DFT results

TaPtSe4 in P-3m1 / r²SCAN+D3(BJ) / volume: 22.2 Å³/atom